DFT results

Within PBEsol on r2SCAN+rVV10 geometries, a wurtzite Al0.67Sc0.33N(0001) film sandwiched between two Al(111) electrodes under short-circuit boundary conditions (8 cation planes thick, ordered alloy with zigzag chains of the rarer cation, fcc Al strained to fit the film, abrupt single-domain model, with 1/3 N removed and 1/3 O added for each outermost cation at its top interface, polarized away from the top interface) (remark: not checked against measurements; an electrode reconstructed in the reference capacitor; includes any change in the interface's reconstruction) is found to have an energy change from the stoichiometric interface (relative to N2 and O2 at 0 K, uncorrected) of -2.92 eV per N replaced.